Calculated properties

(111) face of germanium capped with hydrogen atoms, neutral Al atom on Ge's site, 1.25 nm² slab cell | rev-vdW-DF2//r²SCAN+rVV10 (remark: r2SCAN+rVV10 missed its lab check) | segregation energy from the eighth atomic layer to the top atomic layer (negative if favourable): 0.09 eV | segregation energy from the eighth atomic layer to the second atomic layer (negative if favourable): 0.06 eV | segregation energy from the eighth atomic layer to the third atomic layer (negative if favourable): 0.02 eV | segregation energy from the eighth atomic layer to the fourth atomic layer (negative if favourable): 0.02 eV | segregation energy from the eighth atomic layer to the top atomic layer, with that site's H gone to the gas as ½ H2 (negative if favourable): 0.50 eV